| Formula | System | Method | Remark | Quadrupole coupling eQVzz/h of ¹⁷O [MHz] |
|---|---|---|---|---|
| monoclinic hafnium(IV) oxide | C substituting for O adjacent to F substituting for O, charge 0, spin 1/2, on the O site with 4 Hf at a mean 2.20 Å and the O site with 3 Hf at a mean 2.08 Å, about C1 symmetry, nucleus: O with 4 Hf at 2.13 to 2.27 Å, 2.75 Å from the atom with the most spin | r2SCAN on HSE06 geometries | this charge is never the stable one; the sign means little, as η is near 1 | -0.62 |
| α-quartz silicon(IV) oxide | N substituting for O adjacent to the Cu interstitial, charge +2, spin 1, about C1 symmetry, nucleus: O with 2 Si at 1.63 to 1.67 Å, 3.46 Å from the atom with the most spin | DD-PBE0 on HSE06 geometries | the sign means little, as η is near 1 | -4.85 |